- LuAgSSe in R-3m: r2SCAN+SOC calculated E<sub>gap</sub> 1.79 eV
- In<sub>3</sub>Ga<sub>3</sub>Sb<sub>2</sub>P<sub>4</sub> in Cm, monoclinic: DFT (r2SCAN) volume 25.5 Å³/atom
- HgCd<sub>3</sub>STe<sub>3</sub> in R3m, rhombohedral: hybrid DFT (HSE06) volume 32.7 Å³/atom
- scandium indium nitride Sc<sub>2</sub>InN<sub>3</sub> in I4/mmm, tetragonal, at 5 GPa: hybrid DFT (HSE06) calculated E<sub>g</sub>^dir 1.624 eV
- Mg3Y6Al2In in Immm, +1.5% shear strain between [010] and [001]: hybrid DFT (HSE06) DOS within ~0.4 eV of E<sub>F</sub> 0.467 states/eV per atom, E<sub>strained</sub> − E<sub>unstrained</sub> 1.147 meV per atom, shear stress 0.963 GPa
- lead zinc tin telluride PbZnSnTe<sub>3</sub> in Imm2, orthorhombic, on the lattice of PbCdSnTe3: hybrid DFT (HSE06) calculated E<sub>gap</sub> 0.00 eV
- calcium gold aluminum germanide Ca<sub>3</sub>AuAl<sub>3</sub>Ge<sub>2</sub> in P-62m, hexagonal: DFT (r2SCAN) DOS within ~0.2 eV of E<sub>F</sub> 0.138 states/eV per atom
- rutile iridium(IV) oxide, +2.25% shear strain between [100] and [001]: hybrid DFT (HSE06) DOS within ~0.2 eV of E<sub>F</sub> 0.376 states/eV per atom, E<sub>strained</sub> − E<sub>unstrained</sub> 2.108 meV per atom, shear stress 2.867 GPa